Computed values

* ScFeCo in Imma: mBEEF density of states N(E) averaged over approximately E_F ± 0.2 eV 0.482 states/eV per atom, DOS spin polarization near E_F -33.42 %, maximum local spin moment 2.560 μ_B
* tetragonal Pb2Lu2O5 in #123: DFT-LDA average electron effective mass 0.25 m0
* rhombohedral GeBr3 in #148: HSE06+D3 mean atomic volume 38.7 A^3/atom
* cubic CrCu2Pd in #225: GGA-PBEsol (remark: not the ground state) formation energy from the elements 0.18 eV per atom
* rhombohedral Ir4Fe in #166: MACE-MPA-0 (machine-learned potential) bulk modulus B_0 344 GPa
* monoclinic LaIn2BiSe4 in #10, -2.4% biaxial strain parallel to (010): GGA-PBEsol R(589 nm) 47.38 %, 589 nm refractive index 3.702, 589 nm extinction coefficient 2.456, 193 nm refractive index 0.968, 193 nm extinction coefficient 1.969
* hexagonal Lu3O in #193, same cell size and shape as Sc3O: r2SCAN meta-GGA bulk modulus B_0 126 GPa
* L12 HfPt3 in #221: HSE12s calculated bandgap energy 0.00 eV